Computed values

crystal; space group; system; method; remark; result
near-interface O vacancy in GeO₂/Ge(111); -; 0.6 Å into the amorphous GeO2 from interface 1, at a site bonded to 2 Ge, Fermi level at the VBM of Ge, against O2 molecules; HISS; "one site in one model; not converged with the cell's size; not checked against measurements"; formation energy, charge state +2 4.52 eV
Al(hfac)Cl2 adsorbed on Al/Cu-terminated θ-CuAl2(101); -; hfac: hexafluoroacetylacetonate; r2SCAN+rVV10//rev-vdW-DF2; "the same calculation in rev-vdW-DF2 missed its lab check; the surface itself rearranges"; "adsorption energy E_ads (negative = bound) -1.74 eV; formation energy referenced to solid Al and gaseous HCl, H₂O, CH₄, HF and H₂ 4.63 eV"
bare tetragonal SrTiO3(001), SrO-ended; -; ordered monolayer of the carboxylic acid C13H26O2 (R-COOH → RCOO* + H*, R = dodecyl, H* on a surface anion), 4.95 molecules per nm², 3 per cell; BEEF-vdW on rev-vdW-DF2 geometries; "not checked against measurements; includes a rearrangement of the surface"; monolayer formation energy per molecule from the uncoated substrate and the vapor (negative values favorable) -2.60 eV
dangling bond of O3≡Si• type near the SiO₂/Si₀.₇₅Ge₀.₂₅(110) interface (Si₀.₇₅Ge₀.₂₅ strained to Si); -; 4.3 Å into the amorphous SiO2 from interface 2, total charge 0, reaction: Si-H + NH3 → Si-NH2 + H2; r2SCAN; "one path at one site in one model; an end point may not be fully relaxed; may include a change elsewhere in the stack; more than one step, with one saddle converged; not checked against measurements"; transition state (TS) energy with the non-interacting neutral passivated defect and NH₃ gas molecule as the reference 1.52 eV
the reaction Si2H6* + Br* → SiH3SiH2* + HBr* on Si-terminated tetragonal MoSi2(112) precovered with 6.5 Br per nm²; -; 1.24 nm² cell; harmonic transition-state theory on r2SCAN+rVV10//rev-vdW-DF2; "the same calculation in rev-vdW-DF2 missed its lab check on clean surfaces' barriers; the surface itself rearranges; the layer has a lower arrangement that the search missed; the barrier may be too high, as the path starts above the reactants' lowest state; the layer rearranges into a higher form than its reference, and a lower one may exist"; "common logarithm of the rate constant of the forward reaction in s⁻¹ per site, at 200 °C and unit coverages -9.5; common logarithm of the rate constant of the forward reaction in s⁻¹ per site, at 300 °C and unit coverages -5.8; common logarithm of the rate constant of the forward reaction in s⁻¹ per site, at 400 °C and unit coverages -3.1"
extra nickel atom in a low-density model of amorphous SiO₂; -; charge -1, mean over cells' lowest sites; r2SCAN; the glass is a bond-switching model; "Bader partial charge of nickel 0.18 e; net spin magnetization 1 μB"
4H-SiC(11̄00) with an overlayer of SiO₂; -; "O atom (bonded to 1 C at 1.45 Å and 1 Si at 1.64 Å with an angle of 124°; 3.1 Å from the defect's centre; 1.1 Å into the amorphous SiO2 from the interface) at interstitial H (charge 0; spin moment 1 μB; 0.1 Å into the 4H-SiC from the interface) in a stack"; r2SCAN ΔSCF on HSE06 geometries; "atoms' shifts narrowly missed their lab check; one small model of the interface; the mean of any spin-split line"; O 1s binding energy shift with respect to the same atom without the defect 0.10 eV
amorphous In-Zn oxide (In:Zn = 1:1); -; Zn atom (bonded to 5 O at 2.00 to 2.17 Å), defect-free, quenched sample 6; HSE06 on r2SCAN geometries; "such values missed their lab check; a learned potential made the glass; the sign means little, as η is near 1"; ⁶⁷Zn NQCC (C_Q) -17.0 MHz
Ge–O scission in GeH₃-OH(aq) by HF + H₃O⁺; -; 3 further explicit waters, etchant at 1 mol/L, its parts already together, associative path; ωB97M-V/SMD//B3LYP-D4; this method missed its lab check; "Δ‡G at 25 °C (greatest increase from the reactants or any preceding local minimum) 11.1 kJ/mol; per-bond log10 TST rate (rate in s⁻¹) for 1 M preassociated etchant at T = 25 °C 10.8"
monolayer AlSe (GaSe type) on monolayer ZrS₂, parallel-stacked, AbC AbbA; -; sites lettered from the bottom, anions in capitals, strained to a common lattice; r2SCAN+rVV10; not checked against measurements; "vertical separation between the closest atomic planes of neighboring layers 3.145 Å; electrostatic potential jump from the vacuum below to the vacuum above 96.6 mV; interlayer shear mode frequency in the rigid-layer approximation 17.8 cm^-1; layer-breathing mode (LBM) frequency for rigid layers 34.6 cm^-1; areal density of electrons transferred from the bottom to the top layer -2.64 ×10¹² cm⁻²"
gaseous MoCl4(NMe2); -; name: tetrachloro(dimethylamido)molybdenum; G0W0@ωB97X-D3(BJ)//ωB97X-D3(BJ); not checked against measurements; "vertical ionization energy from occupied level 7 (counted from the HOMO, degenerate levels as one) 12.2 eV; vertical ionization energy from occupied level 8 (counted from the HOMO, degenerate levels as one) 12.5 eV; vertical ionization energy from occupied level 9 (counted from the HOMO, degenerate levels as one) 12.9 eV; vertical ionization energy from occupied level 10 (counted from the HOMO, degenerate levels as one) 13.3 eV; vertical ionization energy from occupied level 11 (counted from the HOMO, degenerate levels as one) 13.5 eV; vertical ionization energy from occupied level 12 (counted from the HOMO, degenerate levels as one) 13.9 eV"
C; Fd3̄m; Li_C, charge -2, spin 1/2, about C3v symmetry, nucleus: C with 4 C at 1.53 to 1.55 Å, 5.19 Å from the atom with the most spin, mean of 3 alike; PBEsol on HSE06 geometries; -; "isotropic HFCC for ¹³C 8.11 MHz; ¹³C anisotropic hyperfine parameter b (A∥ = a + 2b) 1.24 MHz; integrated spin magnetization in the atom's Voronoi volume 0.009 electrons"
intermediate complex in the ligand exchange TaI₅ + TiCl₄ → TaClI₄ + TiCl₃I in the gas phase; -; singlet, with both the old and the new bonds; PW6B95-D3(BJ)//ωB97X-D3(BJ); not checked against measurements; H_rel (298 K, separated reactants as zero) -52.5 kJ/mol
CH₃NC(CH₃)NCH₂_ads on copper (111); -; -; r2SCAN+rVV10//rev-vdW-DF2; the same calculation in rev-vdW-DF2 missed its lab check on binding energies; "free energy of adsorption with harmonic vibrational contributions at 200 °C and 10 Pa -0.61 eV; free energy of adsorption with harmonic vibrational contributions at 300 °C and 10 Pa -0.32 eV; free energy of adsorption with harmonic vibrational contributions at 400 °C and 10 Pa -0.03 eV"
gaseous Ir(CH3CH(CH3)O)Cl2; -; -; PBE0-D3(BJ)//ωB97X-D3(BJ); strong spin-orbit coupling is left out; singlet–triplet gap (E_T − E_S) 11.1 kJ/mol
Rh (fcc) sigma-7 (321)[1̄11] symmetric tilt grain boundary with Sn solute; -; substituting on the most compressed Rh site, one solute atom per 0.81 nm²; r2SCAN; this method missed its lab check; E_seg relative to a substitutional site in bulk Rh (negative if bound) 0.14 eV